First-principles data

Q: What does PBEsol give for Pca2₁ Hf₀.₅Zr₀.₅O₂ with 6.25% Sr on cation sites, compensated by vacancies on 3.12% of O sites (cell and ions relaxed to zero stress, single Hf₁₅Zr₁₅Sr₂O₆₂ SQS cell) (remark: not checked against measurements)?
A: The B_H is 193 GPa and the shear modulus G (VRH) is 93 GPa.

Task: estimate the B2GP-PLYP-D3(BJ)//ωB97X-D3(BJ) result for dissociative electron attachment to gas-phase Pt(OAc) giving Pt⁻ + OAc (remark: not checked against measurements).
Answer: thermodynamic threshold energy at 0 K 0.95 eV